Simulation summary

| Crystal | Symmetry | Case | Theory | Volume [Å³ per atom] |
|---|---|---|---|---|
| ZnSnN2 | P3m1 | - | LDA | 13.2 |
| Ti4GaC2Bi | P-6m2 | -0.75% uniaxial deformation along [0001] | PBE | 14.9 |